Simulation summary

cubic Sc4Bi3Sb (Pm-3m, #221)
functional: r2SCAN+rVV10
net magnetization: 0.00 μ_B/atom

orthorhombic copper germanate, compare: mixture
functional: RPBE against the same mixture relaxed again
ΔE_RPBE vs. competing-phase mixture: -60 meV atom⁻¹

(023)-oriented orthorhombic Hf4SiN2 surface (Cmcm, #63)
functional: r2SCAN
surface energy: 2.03 J/m2

tetragonal SrSnTe2 (P4/mmm, #123)
functional: HSE06
computed smallest valence-to-conduction band separation at the same k-point: 0.77 eV
computed Eg^SOC: 0.52 eV

Tl2WO6 (P321)
functional: HSE06
volume: 13.2 Å^3/atom

tetragonal Cu3Al2 (I4/mmm, #139)
functional: r2SCAN
net magnetization: 0.00 μ_B/atom

(10-14)-oriented rhombohedral Sc2NSe surface (R-3m, #166)
functional: r2SCAN
remark: on (10−14), with the saddle 0.22 eV below the gas
dissociative adsorption barrier of gas-phase NH3 (r2SCAN): 0.00 eV

(130)-oriented orthorhombic Pt5Ga3 surface (Cmmm, #65)
functional: r2SCAN
work function φ: 4.65 eV

rhombohedral Tm6Ni13Zn3 (R-3m, #166)
functional: r2SCAN
crystallographic density Dx: 9.93 g/cm3
E_hull (compound itself excluded from the hull): 13 meV atom⁻¹
density of states at the Fermi energy: 0.52 per eV per atom

orthorhombic Li2GeSe3 (Cmc21, #36)
functional: r2SCAN+rVV10
shear modulus G: 13 GPa
Young's modulus (Y): 35 GPa

NaGa6Al2TaN10 (R3m)
functional: r2SCAN
bulk elastic modulus: 167 GPa

(101)-oriented orthorhombic TlIn2F7 surface (Immm, #71)
functional: r2SCAN+rVV10
surface energy: 0.48 J/m2

(21-31)-oriented trigonal Ta6CN2 surface (P-31m, #162)
functional: r2SCAN
surface energy: 3.00 J/m2

monoclinic ordered Sr1.5Ca0.5Nb2SiO7 (P21, #4)
functional: DD-RSH-CAM with spin-orbit coupling
computed DD-RSH-CAM minimum direct gap minus fundamental gap: 0.05 eV

monoclinic CaCdW2O8 (C2/m, #12)
functional: PBE0
volume: 16.6 Å^3/atom

orthorhombic magnesium orthovanadate (Cmce, #64)
functional: r2SCAN+rVV10
volume: 10.9 Å^3/atom